Crystal  System  Method  Remark  Result
amorphous Si3N4 with 4.3 F and 4.3 NH per nm²  etch step (*N)2SiF2 + H(g) → (*N)SiHF2 + *N• (H• breaking the Si-N back bond, from the Si side; once the site has reacted with 1 HF), at a site with one Si that starts bonded to F at 1.58, F at 1.58, N at 1.72 and N at 1.74 Å, whose 1.74 Å bond breaks, 1.16 nm² cell  r2SCAN+rVV10  one patch of a glass that a learned potential made; one site of one small amorphous model; the surface is metastable, as it has a lower form  highest occupied level of the slab (before the step, relative to vacuum) -6.28 eV; lowest unoccupied level of the slab (before the step, relative to vacuum) -2.10 eV
SiO2(101) (α-cristobalite, 4.9 single silanols/nm²)  reaction O-WF3(OH)2* + H2O → O-WF2(OH)3* + HF (co-reactant's ligand exchange; following O-H* + WF6 → O-WF5* + HF and then O-WF5* + H2O → O-WF4(OH)* + HF and then O-WF4(OH)* + H2O → O-WF3(OH)2* + HF; the grafted W is bonded to one O of the surface), A_cell = 1.63 nm²  r2SCAN+rVV10  -  highest occupied level of the slab (before the step, relative to vacuum) -8.56 eV; lowest unoccupied level of the slab (before the step, relative to vacuum) -4.22 eV; change in the cell's outward dipole (at the transition state, from the surface before the step) 0.67 e Å